Simulation summary

## decomposition of chemisorbed or physisorbed HN(CH3)2 to surface-bound N(CH3)2 and H on N/Ti-terminated TiN(100)
rev-vdW-DF2 results
remark: not checked against measurements
reaction energy at infinite separation of the adsorbed species: 0.65 eV

## electron-induced heterolytic cleavage AlH(PH3) → Al(PH3)⁺ + H⁻ in the gas phase
ωB97M-V//ωB97X-D3(BJ) results
remark: not checked against measurements
0 K thermochemical threshold energy: 7.48 eV

## cyclo[C(CH2CH3)(O)CHCHCHCHCH](ads) on Mo(321)
rev-vdW-DF2 results
sum of net atomic Bader charges over the adsorbate: -1.55 e
ΔΦ upon adsorption (1 adsorbate per 1.11 nm²): -0.57 eV
highest harmonic wavenumber of the adsorbate: 3044 cm^-1

## boron arsenide (F-43m), under uniaxial tension along [111], all other stress components relaxed
DFT (r2SCAN) results
true tensile stress at 1% strain: 3.34 GPa
true tensile stress at 2.5% strain: 8.01 GPa
true tensile stress at 5% strain: 14.9 GPa
true tensile stress at 7.5% strain: 20.6 GPa
true tensile stress at 10% strain: 24.8 GPa
true tensile stress at 12.5% strain: 27.5 GPa

## electron-induced heterolytic cleavage PtOF2 → PtOF⁺ + F⁻ in the gas phase
B2GP-PLYP-D3(BJ)//ωB97X-D3(BJ) results
remark: not checked against measurements; spin-contaminated
0 K thermochemical threshold energy: 10.39 eV

## AlCl overlayer on Rh(211), cell cross-section 1.07 nm^2
rev-vdW-DF2 results
electron work function at a surface coverage of 13.1 nm⁻²: 5.45 eV
average QTAIM (Bader) charge per adsorbate at 13.1 nm⁻²: 1.15 e

## bare Ru(0001) slab, reaction Ru(EtCp)2 → C14H17Ru* + H* (by C-H scission; Ru(EtCp)2 = bis(ethylcyclopentadienyl)ruthenium) at a full inhibitor layer of CF3COOH (bound by CF3COOH → C2O2F3* + ½ H2; 6.3 per nm²), less one molecule per cell,, simulation cell cross-section 1.57 nm²
optB88-vdW//r2SCAN+rVV10 results
remark: not checked against measurements; the inhibitors move aside, over an unknown barrier
TS energy relative to separated reactants: 1.10 eV
activation barrier from the adsorbed state: 2.29 eV
shift of the transition-state energy by the inhibitor, inhibited less uninhibited surface, each at its best site: 2.77 eV
ΔE_rxn (separated reactants → adsorbed products): 0.45 eV

## reactant complex for gas-phase oxidative addition of Si2H6 to Ni(CO)3 to give Ni(SiH3)2(CO)3, in the singlet electronic state
ωB97X-D3(BJ) results
Si–Si distance (breaking bond): 2.32 angstrom
MBO(Si–Si), bond broken by the reaction: 0.93
nickel–silicon distance of the shorter bond formed during the reaction: 2.51 angstrom
Mayer bond order of the shorter Ni-Si bond formed in the reaction: 0.39
nickel–silicon distance of the longer bond formed during the reaction: 3.50 angstrom
nickel–silicon Mayer bond order for the longer bond formed during the reaction: 0.05

## ZnO (P63mc) with Ti on 6.25% of the Zn sites (2.6×10²¹ cm⁻³), periodic array of neutral dopants, at the undoped r2SCAN lattice, no spin-orbit coupling
DFT (r2SCAN) results
remark: not checked against measurements
atom-projected weight of Ti at the conduction band edge EC: 1.8 %
conduction-band-edge spin splitting ΔEc (minority − majority): 0.020 eV

## an adlayer of PtCp on Pt(111), 1.29 nm² cell
r2SCAN+rVV10//rev-vdW-DF2 results
remark: not checked against measurements
average formation energy per adsorbed species at 0.8 per square nanometre, referred to solid platinum and the gases CH4 and H2: 5.57 eV
average formation energy per adsorbed species at 3.1 per square nanometre, referred to solid platinum and the gases CH4 and H2: 5.48 eV
average formation energy per adsorbed species at 5.4 per square nanometre, referred to solid platinum and the gases CH4 and H2: 6.64 eV

## polar orthorhombic (Pca21) HfO2 with Y on 6.25% of the cation sites and compensating vacancies on 1.56% of the O sites, (001) film at +3% biaxial strain, one quasi-random Hf30Y2O63 cell, single domain, axis 1 the long one and 3 along the polarization as counted from fluorite
DFT (LDA) results
remark: not checked against measurements
piezoelectric coefficient e33: -2.27 C m⁻²
piezoelectric coefficient e31: -2.96 C m⁻²
piezoelectric coefficient e32: -1.86 C m⁻²
piezoelectric coefficient e15: -0.61 C m⁻²
piezoelectric coefficient e24: 0.38 C m⁻²

## cleavage of the MoO2Cl–H bond in gas-phase MoO2HCl
r2SCAN-D4//ωB97X-D3(BJ) results
remark: not checked against measurements
BDE at 0 K: 2.97 eV